Calculated properties

rMS-RPBEl gives the lanthanum nickel oxide LaNi2O4 (I4_1/a) a net spin moment of 0.14 μB/atom.
DFT (r2SCAN) predicts that Mn2Co3Zn intermetallic (P-3m1) has a net spin moment of 1.44 μB/atom.
BLYP gives TaMnCo2 (P4/mmm) (spins 120° spiral) a net spin moment of 0.00 μB/atom.
PBEsol+SOC predicts that InVSbF6 (P3) (parallel spin alignment) has a net spin moment of 0.33 μB/atom.
DFT (PBEsol) predicts that FeNi2Au intermetallic (R-3m) (+1.5% biaxial strain parallel to (0001), zero out-of-plane strain) has a net spin moment of 1.00 μB/atom.
DFT (r2SCAN) gives MnAgCuAl intermetallic (F-43m) ((001) biaxial strain, ε = -1%) a net spin moment of 0.99 μB/atom.
DFT (PBEsol) gives MnNi5Ga6 (Immm) (remark: not the ground state) a net spin moment of 0.15 μB/atom.
DFT (r2SCAN) gives Al2CoIr2FeMn2 (P-4m2) a net spin moment of 1.39 μB/atom.
BEEF-vdW gives β-MnO2 a net spin moment of 0.00 μB/atom.
DFT (LDA) predicts that the cobalt ruthenium antimonide CoRu2Sb (Fm-3m) has a net spin moment of 0.65 μB/atom.
DFT (PBEsol) predicts that the iron nickel platinum germanide Fe2NiPtGe8 (Immm) has a net spin moment of 0.16 μB/atom.
LAK predicts that Ta3Fe5 intermetallic (R32) has a net spin moment of 1.13 μB/atom.
DFT (r2SCAN) gives Lu2MnIr4As3 (P-4m2) (on the lattice of La2MnIr4As3) a net spin moment of 0.35 μB/atom.
DFT (r2SCAN) gives Ba2MnTaO6 (Fm-3m) a net spin moment of 0.40 μB/atom.
hybrid DFT (HSE06) gives C12H14MnN4O14 (P-1) (1 GPa) a net spin moment of 0.11 μB/atom.
DFT (LDA) predicts that the tungsten titanium sulfide WTi2S6 (P-31m) has a net spin moment of 0.00 μB/atom.
DFT (PBEsol) gives Al2Ir2FeMnNb2 (P-4m2) ((001) biaxial strain, ε = +0.75%) a net spin moment of 0.11 μB/atom.
DFT (PBEsol) gives ZrMnNi2 (Pmmm) (remark: not the ground state) a net spin moment of 0.00 μB/atom.
hybrid DFT (HSE06) predicts that MnN2Se2 (P-3m1) ((0001) biaxial strain, ε = -1.5%) has a net spin moment of 0.60 μB/atom.
SOGGA11 gives Mn5ZnGa4 intermetallic (P4/mmm) ((001) biaxial strain, ε = +1.6%) a net spin moment of 1.17 μB/atom.
DFT (PBEsol) gives Co2PtPd intermetallic (P4/mmm) (+0.5% axial strain in the [001] direction) a net spin moment of 1.11 μB/atom.
DFT (PBEsol) predicts that TiCoPtZn intermetallic (F-43m) (remark: not the ground state) has a net spin moment of 0.24 μB/atom.
optPBE-vdW gives CrPt6Bi intermetallic (P4/mmm) a net spin moment of 0.44 μB/atom.
rVV10 predicts that C12H36Br2P4Tc (I-42m) has a net spin moment of 0.02 μB/atom.